First-principles data

Al<sub>4</sub>CO<sub>4</sub> in No. 36, +2% strain along [010], no Poisson relaxation; DFT (PBEsol); calculated band gap 3.74 eV
CaLaAgCu in No. 216; r2SCAN+SOC; calculated band gap 0.00 eV
TiSTe in No. 164, biaxial ε<sub>∥</sub> = -4.5%, (0001) plane; rVV10; calculated band gap 0.00 eV
NiPd in No. 166, in the unit cell of NiCu; r2SCAN meta-GGA; calculated band gap 0.00 eV
TiPd<sub>2</sub>Sb in No. 123; r2SCAN+SOC; calculated band gap 0.00 eV
Ca<sub>3</sub>Mg<sub>2</sub>Al in No. 123; r2SCAN+SOC; calculated band gap 0.00 eV
In<sub>3</sub>NAs<sub>2</sub> in No. 156, in the unit cell of In<sub>3</sub>NP<sub>2</sub>; DFT-LDA; calculated band gap 0.00 eV
SrNiZnGa in R3m, on the lattice of SrAgZnGa; BEEF-vdW; calculated band gap 0.00 eV
LaBi<sub>2</sub>O<sub>4</sub>I in No. 123; DD-r2SCANH+SOC; calculated band gap 2.01 eV
ScBi<sub>2</sub>SbS<sub>6</sub> in No. 1, -2.4% [001] uniaxial strain; HSE06 hybrid DFT; calculated band gap 2.28 eV
MgHfIrIn in No. 216; HSE06 hybrid DFT; calculated band gap 1.17 eV
Sc<sub>3</sub>AlN in No. 65; optB86b-vdW; calculated band gap 0.00 eV